Simulation summary

Interstitial N next to interstitial O in diamond cubic Si (Fd-3m) (charge 0, spin 1/2, about Cs symmetry, nucleus: Si with 1 O at 1.64 Å, 1 N at 1.74 Å and 2 Si at 2.32 to 2.33 Å, 2.94 Å from the atom with the most spin) was studied in r2SCAN on HSE06 geometries (remark: this charge is never the stable one; the isotropic part lacks core polarization), where its A_iso(²⁹Si) equals -33.0 MHz and its ²⁹Si dipolar hyperfine coupling T (A∥ = a_iso + 2T) equals -2.05 MHz.
Within r2SCAN on HSE06 geometries, a pair made of interstitial F and interstitial F in 4H-SiC (4H polytype, charge -1, spin 1/2, about Cs symmetry, nucleus: Si with 4 C at 1.89 Å, 3.04 Å from the atom with the most spin) (remark: this charge is never the stable one; the isotropic part lacks core polarization) is found to have an A_iso(²⁹Si) of -14.8 MHz and a ²⁹Si dipolar hyperfine coupling T (A∥ = a_iso + 2T) of -0.76 MHz.